monoclinic Pb3Zr2TiO12 (#13)
functional: r²SCAN
electronic contribution to the dielectric constant from r2SCAN: 5.78

rhombohedral SrCa2Cd2As2Se2 (#166)
functional: r²SCAN
electronic contribution to the dielectric constant from r2SCAN: 7.55

In3GaN4 (I-42m)
functional: r²SCAN
electronic contribution to the dielectric constant from r2SCAN: 8.91

hexagonal BaGa4O7 (#176)
functional: r²SCAN
electronic contribution to the dielectric constant from r2SCAN: 3.53

tetragonal Al2SF4 (#86)
functional: r²SCAN
electronic contribution to the dielectric constant from r2SCAN: 2.75

orthorhombic Zn2Al3Sb3Te2 (#36)
functional: r²SCAN
electronic contribution to the dielectric constant from r2SCAN: 9.08

tetragonal TiCdAl2As4 (#82)
functional: r²SCAN
electronic contribution to the dielectric constant from r2SCAN: 11.27

orthorhombic Ba3AlHO4 (#62)
functional: r²SCAN
electronic contribution to the dielectric constant from r2SCAN: 3.70

BaSr2Ge3O9 (P-1)
functional: r²SCAN
electronic contribution to the dielectric constant from r2SCAN: 3.08

Ba3SbBO3 (P63/mmc)
functional: r²SCAN
electronic contribution to the dielectric constant from r2SCAN: 5.04

orthorhombic RuTeSe (#31)
functional: r²SCAN
electronic contribution to the dielectric constant from r2SCAN: 17.00

Cs2Zn3S4 (Ibam)
functional: r²SCAN
electronic contribution to the dielectric constant from r2SCAN: 4.34

tetragonal HfZrRu4Si2 (#123)
functional: r²SCAN
electronic contribution to the dielectric constant from r2SCAN: 26.96

orthorhombic AlO(OH) (#31)
functional: r²SCAN
electronic contribution to the dielectric constant from r2SCAN: 3.01

monoclinic InGeSiAs (#9)
functional: r²SCAN
electronic contribution to the dielectric constant from r2SCAN: 14.88

rhombohedral Sr2Ag2SeSF2 (#160)
functional: r²SCAN
electronic contribution to the dielectric constant from r2SCAN: 4.54